Computed values

an antipolar o-Hf0.5Zr0.5O2 (210) film (Pbca, freestanding, 3 cation layers thick) (Miller indices referred to a 10.0 × 5.2 × 5.1 Å cell, alternating Hf and Zr planes, clean surface) was studied in r2SCAN+rVV10 (remark: not checked against measurements; it may have no barrier to the lower form; only metastable), where its ΔE above the lowest-energy configuration found for the same film equals 197 meV per cation.